DFT results

Calculations on monoclinic PdY$_{5}$S$_{4}$ (No. 12) with r2SCAN yield a shear modulus of 48.4 GPa, a Young's modulus of 122 GPa, a Poisson ratio of 0.27, a density of 5.16 g/cm³, a hydrostatic bulk modulus of 87.1 GPa and a universal anisotropy index of 0.76.